{"formula": "orthorhombic La5SnGe2", "sg": "Fmmm, No. 69", "xc": "DFT-LDA", "electronic DOS in a window of about ±0.4 eV centered on the Fermi energy [states/eV per atom]": 1.216}
{"formula": "Mg3Y3Rh2Zn", "sg": "P31m", "case": "neutral Mg vacancy, 27-atom cell", "xc": "r2SCAN+rVV10", "electronic DOS in a window of about ±0.4 eV centered on the Fermi energy [states/eV per atom]": 0.644}
{"formula": "CuIn2Sn2", "sg": "C2/c", "case": "neutral Sn interstitial, 30-atom cell", "xc": "r²SCAN", "electronic DOS in a window of about ±0.4 eV centered on the Fermi energy [states/eV per atom]": 0.395}
{"formula": "Sc3ZrSb2", "sg": "P-4m2", "case": "neutral Zr-on-Sb antisite, 24-atom cell", "xc": "r²SCAN", "electronic DOS in a window of about ±0.4 eV centered on the Fermi energy [states/eV per atom]": 0.835}
{"formula": "cubic BaAuGa", "sg": "P213, No. 198", "xc": "GGA-PBEsol", "electronic DOS in a window of about ±0.4 eV centered on the Fermi energy [states/eV per atom]": 0.417}
{"formula": "monoclinic Y3ScPt4Ag4", "sg": "Cm, No. 8", "xc": "GGA-PBEsol", "electronic DOS in a window of about ±0.4 eV centered on the Fermi energy [states/eV per atom]": 0.488, "mixing energy relative to YPtAg and ScPtAg in the Cmcm structure [meV/atom]": 10.30}
{"formula": "tetragonal PtPdCuSn", "sg": "I-4m2, No. 119", "case": "Co_Pt, 1 in 8", "xc": "r²SCAN", "electronic DOS in a window of about ±0.4 eV centered on the Fermi energy [states/eV per atom]": 0.364}
{"formula": "tetragonal La2RhCo3As4", "sg": "P-4m2, No. 115", "xc": "DFT-LDA", "electronic DOS in a window of about ±0.4 eV centered on the Fermi energy [states/eV per atom]": 0.659, "spin polarization near the Fermi level [%]": 2.65, "largest atomic spin magnetic moment [Bohr magnetons]": 0.502}
{"formula": "Ni2TeSe3", "sg": "R-3m", "xc": "r2SCAN+D3(BJ)", "electronic DOS in a window of about ±0.4 eV centered on the Fermi energy [states/eV per atom]": 0.494}
{"formula": "Cu", "sg": "Fm-3m", "case": "Sn substituting for Cu, 1 in 27", "xc": "r2SCAN+SOC", "electronic DOS in a window of about ±0.4 eV centered on the Fermi energy [states/eV per atom]": 0.303}
{"formula": "tetragonal Y3Au2Al", "sg": "P4/mmm, No. 123", "xc": "r2SCAN+SOC", "electronic DOS in a window of about ±0.4 eV centered on the Fermi energy [states/eV per atom]": 0.513}
{"formula": "Mg4Au3Cu", "sg": "R-3m", "xc": "HSE", "electronic DOS in a window of about ±0.4 eV centered on the Fermi energy [states/eV per atom]": 0.244}
{"formula": "Sr2Pt3AgAl4", "sg": "P-4m2", "case": "neutral Sr vacancy, 30-atom cell", "xc": "r²SCAN", "electronic DOS in a window of about ±0.4 eV centered on the Fermi energy [states/eV per atom]": 0.469}
{"formula": "hexagonal Hf4AuZnC2", "sg": "P-6m2, No. 187", "case": "neutral Zn_Hf (site 1 of 2), 32-atom cell", "xc": "r2SCAN+SOC", "electronic DOS in a window of about ±0.4 eV centered on the Fermi energy [states/eV per atom]": 0.543}
{"formula": "orthorhombic Hf4TiC2N3", "sg": "Immm, No. 71", "case": "Cl_C, 1 in 6", "xc": "AM05", "electronic DOS in a window of about ±0.4 eV centered on the Fermi energy [states/eV per atom]": 0.332}
{"formula": "orthorhombic Sr3Ti2RuO9", "sg": "Cmmm, No. 65", "case": "Nb_Ti, 1 in 4", "xc": "HSE", "electronic DOS in a window of about ±0.4 eV centered on the Fermi energy [states/eV per atom]": 0.010, "total spin magnetic moment of the cell [Bohr magnetons]": 3, "largest atomic spin magnetic moment [Bohr magnetons]": 1.069}
{"formula": "Ta4Pt5Zn", "sg": "P4/mmm", "case": "Pd substituting for Pt (site 1 of 3), 20% Pd", "xc": "HSE", "electronic DOS in a window of about ±0.4 eV centered on the Fermi energy [states/eV per atom]": 0.391}
{"formula": "hexagonal Ta2WN3", "sg": "P-6m2, No. 187", "case": "neutral V_W, 24-atom cell", "xc": "AM05", "electronic DOS in a window of about ±0.4 eV centered on the Fermi energy [states/eV per atom]": 0.278}
{"formula": "tetragonal MgPd5Zn2", "sg": "I4/mmm, No. 139", "case": "neutral V_Mg, 32-atom cell", "xc": "HSE12s", "electronic DOS in a window of about ±0.4 eV centered on the Fermi energy [states/eV per atom]": 0.185}
{"formula": "rhombohedral MoCo5", "sg": "R-3c, No. 167", "case": "neutral Co_Mo, 36-atom cell", "xc": "r2SCAN+rVV10", "electronic DOS in a window of about ±0.4 eV centered on the Fermi energy [states/eV per atom]": 0.954, "spin polarization near the Fermi level [%]": -47.87, "total spin magnetic moment of the cell [Bohr magnetons]": 46.33, "largest atomic spin magnetic moment [Bohr magnetons]": 1.908}
{"formula": "monoclinic Sc6WSi7", "sg": "C2, No. 5", "case": "middle pair", "xc": "HSE", "remark": "doubtful: the average over energy may be far from the value at the Fermi level itself, and can even change the other way", "electronic DOS in a window of about ±0.4 eV centered on the Fermi energy [states/eV per atom]": 0.393}
{"formula": "tetragonal TiPd12Sn3", "sg": "P4/mmm, No. 123", "xc": "vdW-DF-cx", "electronic DOS in a window of about ±0.4 eV centered on the Fermi energy [states/eV per atom]": 0.339}
{"formula": "orthorhombic TiNbW2Al12", "sg": "Pmmm, No. 47", "xc": "HSE", "electronic DOS in a window of about ±0.4 eV centered on the Fermi energy [states/eV per atom]": 0.258}
{"formula": "monoclinic Sn3Ge8Si3", "sg": "Cm, No. 8", "case": "Ga_Ge (site 5 of 8), 1 in 16", "xc": "GGA-PBEsol", "remark": "doubtful: it relaxed to a cell whose proportions differ from the given one's by over 8%", "electronic DOS in a window of about ±0.4 eV centered on the Fermi energy [states/eV per atom]": 0.132}